Computed values

With harmonic transition-state theory on optB88-vdW//rev-vdW-DF2, we obtain for SiH₃OC(CH₃)(CHC(CH₃)(O))* → acac* + SiH₃* on the Si-terminated PtSi(011) surface (b < a < c) (acac: acetylacetonate) (remark: the same calculation in rev-vdW-DF2 missed its lab check on barriers; the saddle is mainly another motion than the bond's breaking) a log10 of the backward rate constant in s⁻¹ (300 °C, per site at unit coverages) of 0.2 and a log10 of the reaction probability per collision from the gas (300 °C) of 0.0.
With ωB97M-V/SMD//B3LYP-D4 with 12 explicit outer waters, we obtain for the aqueous equilibrium [Sb(C6H4O2)(OH)(H2O)] ⇌ [Sb(C6H4O2)(OH)2]⁻ + H⁺ (ligand, in any protonation state: catecholate) (remark: this method missed its lab check; the method's mean absolute error on like measurements is 1.6 log units) a pKa at 25 °C of 6.2 and a standard Gibbs energy of reaction at 25 °C of 35.5 kJ/mol.
Calculations on a C atom (in C2H8NSi; bonded to 3 H and N; one of 2 alike) of the adsorbed product of the step O-SiH(NMe2)2* → O-SiH2(NMe2)* + MeN=CH2 (earlier: SiH(NMe2)3 binds at O-H and loses NMe2 as HNMe2) on α-cristobalite SiO₂(101) surface with 4.9 single silanol groups per nm² (adsorbate coverage of 0.61 per nm²) with HSE06 ΔSCF on r²SCAN+rVV10 geometries (remark: not checked against measurements; the product may have lower forms) yield a core-level C 1s binding-energy shift (relative to C bonded to 3 H and N in gaseous SiH(NMe2)3) of 0.30 eV.
With optB88-vdW//r²SCAN+rVV10, we obtain for the reaction [C6H5S]* + HfCl4 → Cl* + [C6H5S]HfCl3 at a full inhibitor layer of benzenethiol (bound by PhSH → C6H5S* + ½ H2; 5.4 per nm²), less one molecule per cell, on Cu(111) (clean surface) (in-plane cell area 1.48 nm²) (remark: not checked against measurements) a reaction energy (from the separated reactants to the separated products) of 1.06 eV.
Calculations on the reaction BH2* → BH* + H* (decomposition of an adsorbed fragment; the group's H moves to a surface Ge atom that is three or more bonds from its site, and its B atom bonds to a surface Ge atom that is two bonds from its site) at the two atoms of one dimer (Ge-BH2 and Ge-H) on otherwise clean Ge(001)-2×1 with an in-plane strain of −1.5% (in-plane supercell area 2.48 nm²) with transition-state theory on rev-vdW-DF2//r²SCAN+rVV10 (remark: r2SCAN+rVV10 missed its lab check on barriers; a state with two lone dangling bonds may have a lower, spin-polarized form; the surface rearranged as it relaxed) yield a log10 of the rate constant of crossing the barrier in s⁻¹ (300 °C) of -1.4, a log10 of the rate constant of crossing the barrier in s⁻¹ (400 °C) of 0.8 and a log10 of the rate constant of crossing the barrier in s⁻¹ (500 °C) of 2.4.
With ωB97M-V with measured sublimation enthalpies, we obtain for the reaction Ir(C2H4)2Cp(g) + 6 chd(g) → Ir(s) + 7 C6H6(g) + 7/2 H2(g) + 3 CH4(g) (chd: 1,3-cyclohexadiene) (remark: this method missed its lab check) a reaction enthalpy at 298 K of -5.41 eV.
With ωB97M-V//r²SCAN+rVV10, we obtain for the etch reaction HfF4(s) + 3 CH3COOH(g) → HfF(CH3COO)3(g) + 3 HF(g) of bulk crystalline HfF₄ (C2/c) (remark: only r2SCAN+rVV10 has a lab check's verdict) an overall reaction energy per atom removed of 2.78 eV.
With RPBE//rev-vdW-DF2, we obtain for SiClCH₃(ads) → CH₃(ads) + SiCl(ads) on mixed-terminated (Co/Si) CoSi(100) an activation barrier from the adsorbed reactant of 1.02 eV.
Calculations on a neutral Ni atom interacting with a neutral W atom in vacuum (Φ = V/V_C, with V_C the bare-nucleus Coulomb repulsion, lowest electronic state found) with scalar-relativistic r²SCAN (remark: not checked against measurements) yield a screening function (0.35 Å apart) of 0.0867, a screening function (0.4 Å apart) of 0.0667, a screening function (0.45 Å apart) of 0.0522, a screening function (0.5 Å apart) of 0.0416, a screening function (0.6 Å apart) of 0.0266 and a screening function (0.7 Å apart) of 0.0168.
With PBE0-D3(BJ)//ωB97X-D3(BJ), we obtain for the gas-phase dissociative ionization e⁻ + SOCl2 → SCl2 + O⁺ + 2 e⁻ (remark: not checked against measurements) a thermochemical threshold energy at 0 K of 18.22 eV.
With GGA-PBEsol, we obtain for the band of the Si-Ge stretch of GeH3 bonded to Si (mixed with the motion of the slab's own bonds; one mode per cell) at the reacting site after the step GeH4(g) → GeH3* + H* (at the two atoms of one dimer (bare Si and bare Si)) on clean Si0.25Ge0.75(001)-2×1 (2.5 nm² per periodic cell) (remark: not checked against measurements; the product may have lower forms; rough, from few k-points) an infrared intensity (per cell, summed over both in-plane directions) of 0.1 km/mol.
With r²SCAN with semicore states, we obtain for a Ga atom (bonded to 4 O at 1.84 to 1.88 Å) in amorphous InGaZnO_x (In/Ga/Zn molar ratio 3/1/2) (quenched sample no. 6, free of defects) (remark: such values missed their lab check; a learned potential made the glass) a quadrupole coupling C_Q of ⁷¹Ga of 22.3 MHz.
With LC-ωPBE-D3(BJ)/SMD//B3LYP-D4 with no outer waters, we obtain for the binding of H₄SiO₄ to [TiO(OH)₄]²⁻ in water to give [Ti(H₃SiO₄)(OH)₅]²⁻ (ligand, in any protonation state: silicate) (remark: not checked against measurements, and ωB97M-V/SMD's mean absolute error on binding constants is 8.1 log units) a log10 of the equilibrium constant at 25 °C of 2.4.
With ωB97M-V//ωB97X-D3(BJ), we obtain for the gas-phase dissociative ionization e⁻ + Cu(acac)(CO) → Cu(acac)⁺ + CO + 2 e⁻ (acac: acetylacetonato) (remark: not checked against measurements; the double hybrid and the other functionals disagree) a thermochemical threshold energy at 0 K of 9.13 eV.
Calculations on Mg substituting for Y in cubic yttrium oxide (at the 24d position, 6 × O at ⟨d⟩ = 2.28 Å, all Δμ = 0 relative to the elements) with HSE06 (remark: a hybrid suits this metal reservoir poorly; not checked against measurements) yield a formation energy with Fermi level in mid gap of 4.18 eV, a most stable charge with Fermi level in mid gap of -1 e, a formation energy with Fermi level at valence band top (charge +3) of 3.88 eV, a formation energy with Fermi level at valence band top (charge +2) of 3.94 eV, a formation energy with Fermi level at valence band top (charge +1) of 4.62 eV and a formation energy with Fermi level at valence band top (charge -1) of 7.00 eV.
With binary-encounter-Bethe (BEB) theory on Hartree-Fock orbitals with an ωB97M-V threshold, we obtain for gaseous Mn(CO)4 (name: tetracarbonylmanganese) (remark: not checked against measurements; its ionization threshold is unsure; Hartree-Fock's electronic state may differ from DFT's; a ground state's spin is unsure) a total electron-impact ionization cross section at 8 eV of 0.124 Å², a total electron-impact ionization cross section at 10 eV of 0.589 Å², a total electron-impact ionization cross section at 12 eV of 1.06 Å², a total electron-impact ionization cross section at 15 eV of 1.63 Å², a total electron-impact ionization cross section at 20 eV of 3.17 Å² and a total electron-impact ionization cross section at 30 eV of 7.09 Å².
Calculations on Al_W substitutional defect in amorphous W₂C (unweighted average over sites) with PBEsol on r²SCAN geometries (remark: not checked against measurements; a learned potential made the glass; only 1 site gave a value; sites were chosen for an easy hop of the host's atom) yield a binding energy to a neighbouring W vacancy (positive if they attract) of -0.76 eV, a barrier to hop into a neighbouring W vacancy of 0.47 eV and an activation energy of the vacancy hop relative to W's own (barrier difference less binding) of 0.28 eV.
With optB88-vdW//rev-vdW-DF2, we obtain for atomic carbon adsorbed on rhodium (111) with nitrogen preadsorbed at 6.0 atoms/nm² (slab cell with a surface area of 1.01 nm²) (remark: the same calculation in rev-vdW-DF2 missed its lab check on clean surfaces; the layer has a lower arrangement that the search missed) a formation energy (against CH4(g) and H2(g)) of 2.28 eV and a change in adsorption energy from the clean surface (positive if weaker) of 0.81 eV.
With r²SCAN+rVV10, we obtain for a 5-layer stack of MoS2 in AbA BcB AbA BcB CbC stacking (sites lettered from the bottom, anions in capitals) a spacing between the facing atomic planes of layers 1 and 2 (from the bottom) of 3.100 Å, a spacing between the facing atomic planes of layers 2 and 3 (from the bottom) of 3.092 Å, a spacing between the facing atomic planes of layers 3 and 4 (from the bottom) of 3.092 Å and a spacing between the facing atomic planes of layers 4 and 5 (from the bottom) of 3.118 Å.
Calculations on a 2-atom Mo cluster on bare C54-TiSi2(001) with r²SCAN+rVV10 (remark: the thin slab distorts; the surface is metastable, as it has a lower form; this method missed its lab check; reactions weren't searched for, so a lower one may exist) yield an energy of a form that breaks surface bonds, relative to the lowest intact form of -2.80 eV.
With ωB97X-D3(BJ), we obtain for gaseous GeMe(CF3)⁻ (doublet, anion of: methyl(trifluoromethyl)germanium) a Hirshfeld charge on the Ge atom of -0.31 e, a Hirshfeld charge on the methyl ligand of -0.28 e, a Hirshfeld charge on the trifluoromethyl ligand of -0.41 e, a Hirshfeld spin population on the Ge atom of 0.83, a Hirshfeld spin population on the methyl ligand of 0.08 and a Hirshfeld spin population on the trifluoromethyl ligand of 0.09.
With optB88-vdW//rev-vdW-DF2, we obtain for MoO₂Cl₂ on Cl-precovered Mo(110) (8.0 Cl/nm²) (slab cell with a surface area of 1.12 nm²) (remark: the same calculation in rev-vdW-DF2 missed its lab check on clean surfaces; the layer rearranges into a higher form than its reference, and a lower one may exist; it may split as it lands) a change in adsorption energy from the clean surface (positive if weaker) of 3.56 eV.
Calculations on Hf(cyclo[CCHCHCHCH])Cl3 adsorbed on Si-terminated HfSi(210) (axes b < c < a) with rev-vdW-DF2 yield a net Bader charge on the adsorbate of -1.61 e, a work function change on adsorption (one adsorbate per 1.07 nm²) of -0.18 eV and a highest harmonic wavenumber of the adsorbate of 3143 cm-1.
Calculations on the reaction HfI4 → HfI4* (between the inhibitors) at a full inhibitor layer of bis(dimethylamino)dimethylsilane (bound by SiMe2(NMe2)2 → SiC6H17N2* + ½ H2; 1.9 per nm²) on bare Ru(0001) (1.57 nm² cell) with optB88-vdW//r²SCAN+rVV10 (remark: not checked against measurements; the inhibitors move aside, over an unknown barrier; the top may be a constrained point on the way into the layer) yield a transition-state energy (relative to the separated reactants) of 0.36 eV and an activation barrier (from the adsorbed state) of 0.98 eV.